Formula	Space group	Case	lab value	Functional	Remark	Result
Mg3Te2S	#9	under an applied pressure of 1.5 GPa	-	HSE	-	theoretical band gap 3.31 eV
TaCrBa2O6	#225	-	-	WC	not the ground state	magnetic moment per atom 0.30 μB per atom
anhydrous calcium sulfate (CaSO4)	#31	-	-	r²SCAN	-	theoretical band gap 6.75 eV
germanium disulphide (GeS2)	#33	-	GeS2 (phase not stated): band gap 3.4 eV	HSE	-	theoretical band gap 3.46 eV